the reaction SiHCl2* → SiCl2* + H* on Ni(111) by harmonic transition-state theory on optB88-vdW//rev-vdW-DF2 (remark: the same calculation in rev-vdW-DF2 missed its lab check on barriers; the saddle is mainly another motion than the bond's breaking) -> base-10 logarithm of the forward reaction rate constant in s⁻¹ at 200 °C 12.1, base-10 logarithm of the forward reaction rate constant in s⁻¹ at 300 °C 12.2, base-10 logarithm of the forward reaction rate constant in s⁻¹ at 400 °C 12.2, log10 of the reverse rate constant in s⁻¹ at 300 °C, per site at unit coverages 6.8
amorphous InGaZnO4 (cooled at 3 K/ps), In atom (bonded to 5 O at 2.05 to 2.27 Å), defect-free, quenched sample 8 by r²SCAN with semicore states (remark: such values missed their lab check, which had only other elements; a learned potential made the glass) -> quadrupole coupling constant C_Q of ¹¹⁵In 409 MHz
clean Co(0001) surface, Cl atom (bonded to 3 Co of the surface; one of 2 alike) of the adsorbed product of the step MoCl4* → MoCl3* + Cl* (earlier: MoCl5 dissociates at its bond to Cl), adsorbed at an areal density of 1.19/nm² by r²SCAN ΔSCF on r²SCAN+rVV10 geometries (remark: not checked against measurements; the product may have lower forms) -> Cl 2p3/2 core-electron binding energy shift (ΔCEBE) relative to Cl bound to H in an isolated HCl molecule once the adsorbate-free substrate's work function is added -3.84 eV, initial-state contribution to the Cl 2p3/2 core-level shift relative to Cl bonded to H in gas-phase HCl, with the work function of the adsorbate-free surface added 0.56 eV, screening term in ΔEB(Cl 2p3/2) relative to H-bound Cl in HCl(g), with the adsorbate-free work function φ added to the Fermi-referenced EB -4.40 eV
SiMe2(NMe2)2 adsorbed on α-cristobalite SiO2(101) with 4.9 Si-CH3 per nm², undissociated, 0.61 molecules/nm² by RPBE-D3//r²SCAN+rVV10 (remark: not checked against measurements) -> ΔE_ads (negative means binding) -0.53 eV
dissociative ionization of gas-phase CH3CCl3 by electron impact to give CH3CCl2⁺ + Cl + 2e⁻, parent molecule: 1,1,1-trichloroethane by B2GP-PLYP-D3(BJ)//ωB97X-D3(BJ) (remark: this method's mean absolute error is over its lab check's limit) -> reaction threshold energy from thermochemistry at 0 K 10.66 eV
surface reaction CH3C(CH3)O_ads → CH3C(CH2)O_ads + H_ads on single-crystal Mo(110) by RPBE//rev-vdW-DF2 (remark: not checked against measurements) -> surface reaction energy ΔE, each adsorbate in its own cell -0.56 eV
β-ZrF4(100) surface, reaction Zr(NH2)3* + F* + NH3(g) → Zr(NH2)4* + HF(g) at a top Zr atom (originally bonded to 6 F), 1.54 nm² supercell by ωB97M-V//r²SCAN+rVV10 (remark: not checked against measurements; a state may be metastable) -> energy of reaction for ligand uptake 1.24 eV
gaseous TaF4(OiPr)⁻, doublet, anion of: tetrafluoro(isopropoxo)tantalum by ωB97X-D3(BJ) -> Hirshfeld spin population of the OiPr group 0.07
reaction Ru(acac)2(CO)2* → Ru(acac)2(CO)* + CO* on Ru(0001) precovered with 5.7 NH per nm², 1.59 nm² cell, acac: acetylacetonate by harmonic transition-state theory on rev-vdW-DF2 (remark: this method missed its lab check on clean surfaces' barriers; any barrier to entering the layer is left out; may be too fast, as any rise to the separated fragments isn't counted) -> log₁₀ of the reaction probability per gas-surface collision at 300 °C, without blocking by the layer 0.0
elementary step Co(CH3N(CH2)CH2CH2N(CH3)CH3)Cl2* → CoCl2* + CH3N(CH2)CH2CH2N(CH3)CH3* over Al–Co-terminated CoAl(110) by optB88-vdW//rev-vdW-DF2 (remark: the same calculation in rev-vdW-DF2 missed its lab check; the barrier may be too low, as DFT didn't follow the whole path) -> forward barrier Ea,fwd, referenced to the adsorbed reactant 0.78 eV
otherwise unpassivated Ge(001)-(2×1), reaction SiH2Cl* → SiHCl* + H* (decomposition of an adsorbed fragment; the group's H moves to a surface Ge atom that is bonded to its site, and its Si atom bonds to a surface Ge atom that is bonded to its site) at neighbouring atoms of two dimers in one row (Ge-SiH2Cl and Ge-Cl), 2.56 nm² supercell by transition-state theory on HSE06-D3(BJ)//r²SCAN+rVV10 (remark: r2SCAN+rVV10 missed its lab check on barriers; a state with two lone dangling bonds may have a lower, spin-polarized form) -> base-10 logarithm of the rate constant (s⁻¹) at 300 °C, with the start of the path as the reference state 6.3, base-10 logarithm of the rate constant (s⁻¹) at 400 °C, with the start of the path as the reference state 7.2, base-10 logarithm of the rate constant (s⁻¹) at 500 °C, with the start of the path as the reference state 7.9
polar o-Hf0.5Zr0.5O2 with 6.25% of the cations replaced by Ce, Hf15Zr15Ce2O64 SQS (one configuration), (111) film strained biaxially by -1%, collective polarization reversal, anions crossing the cation planes, Pbcm-mediated by HSE06 on r²SCAN+rVV10 geometries (remark: not checked against measurements) -> transition-state energy for polarization switching, relative to the initial polar state 171.8 meV per formula unit
dissociative ionization of gas-phase CH3CHF2 by electron impact to give CH3CF2⁺ + H + 2e⁻, parent molecule: 1,1-difluoroethane by B2GP-PLYP-D3(BJ)//ωB97X-D3(BJ) (remark: this method's mean absolute error is over its lab check's limit) -> reaction threshold energy from thermochemistry at 0 K 11.93 eV
aqueous Si(OH)3-C≡CH, reactant, before attack at the bond written as a dash by B3LYP-D4/C-PCM -> Si-C bond distance (bond to the leaving group) 1.821 Å
wz-AlN with a cation-site Sc concentration of 41.7%, (0001) thin film, -1% epitaxial strain, one Al28Sc20N48 SQS supercell, lowest unconstrained path found for ferroelectric switching of 48 f.u. by PBEsol (remark: not checked against measurements) -> transition-state energy for polarization switching, relative to the initial polar state 58.6 meV per formula unit
HfO2-on-silicon system with (001) substrate orientation, mean line of the regular Si atoms inside the Si in a stack by PBEsol ΔSCF on HSE06 geometries (remark: one small model of the interface) -> Si 2p XPS peak position in binding energy (Si VBM at zero, calibrated to one measured peak) 99.63 eV